rev-vdW-DF2 gives Mo_2 on low-temperature (α) cristobalite SiO<sub>2</sub>(101), 4.9 F·nm⁻² (most stable cluster geometry obtained, surface reaction not included) (remark: the same calculation in r2SCAN+rVV10 missed its lab check; a cluster changed between flat and heaped in this method) a formation energy per atom relative to the bulk metal of 4.38 eV and a mean adsorption energy per atom relative to free atoms (positive = exothermic) of 2.38 eV.

RPBE gives a 6-atom Cu cluster on TiN(111), with a full layer of O in the places of the next N, and H on one O in three (lowest form found, unreacted with the surface) (remark: the same calculation in r2SCAN+rVV10 missed its lab check; rests on an intact structure that is metastable against reacting with the surface; an idealized termination) a formation energy per atom relative to the bulk metal of 1.18 eV, a mean adsorption energy per atom relative to free atoms (positive = exothermic) of 1.86 eV, an energy required to break up into separate 4- and 2-atom clusters on the surface of 2.10 eV and an energy required to break up into separate 3- and 3-atom clusters on the surface of 1.47 eV.